DFT results

GGA-PBEsol predicts that Mg3LaAl8 (space group P3m1) has a compression modulus of 65 GPa.
SevenNet-0 (machine-learned potential) gives SrNiCuSi (space group R3m) a compression modulus of 68 GPa.
GGA-PBEsol gives Ti4MoIr5 (space group P4/mmm) a compression modulus of 265 GPa.
PET-OMAD-S (machine-learned potential) predicts that YCuHf2N4 (space group Cmcm) has a compression modulus of 212 GPa.
EAM (force field) predicts that FeCoPd4 (space group P4/mmm) has a compression modulus of 191 GPa.
PET-OMat-S (machine-learned potential) gives Sc4Pd5Ag (space group P4/mmm) a compression modulus of 111 GPa.
HSE predicts that MgGa2SnAs4 (space group I-42m) has a compression modulus of 62 GPa.
PET-OMAD-S (machine-learned potential) predicts that ordered KI0.25Cl0.75 (space group Pm-3m) has a compression modulus of 16 GPa.